Calculated properties

hexagonal TiC (P$\bar{6}$m2, no. 187), on the lattice of TiN by HISS -> calculated band gap 0.0 eV
Nb4S3Se5 (P3m1), -2.4% uniaxial strain along [1-100] by HISS -> calculated band gap 0.0 eV
tetragonal MgYZn$_{2}$In (I$\bar{4}$m2, no. 119) by AM05 -> calculated band gap 0.0 eV
tetragonal TiPS (P4/nmm, no. 129) by HSE06 -> calculated band gap 0.0 eV
trigonal PbGe$_{12}$Si$_{3}$ (P3m1, no. 156) by GFN1-xTB (tight binding) -> calculated band gap 0.0 eV
orthorhombic BeHF (I2$_{1}$2$_{1}$2$_{1}$, no. 24), -3% biaxial strain in the (100) plane, other dimensions held by r2SCANh -> calculated band gap 8.0 eV
rhombohedral Al$_{2}$B$_{3}$P$_{4}$As (R3m, no. 160) by TASK -> calculated band gap 1.1 eV
B19 TiPd (Pmma), +1.2% biaxial strain in the (100) plane by HSE06 -> calculated band gap 0.0 eV
NbAl2Mn3 (P4/mmm) by HISS -> calculated band gap 0.0 eV
tetragonal Rb$_{2}$KTeH (P4/mmm, no. 123), +3% uniaxial strain along [100] by HSE06 -> calculated band gap 3.2 eV
trigonal CsLiZnF$_{6}$ (P312, no. 149) by PBEsol -> calculated band gap 0.0 eV
monoclinic YO$_{2}$ (C2/m, no. 12), on the lattice of LuO2 by DD-r2SCANH -> calculated band gap 7.0 eV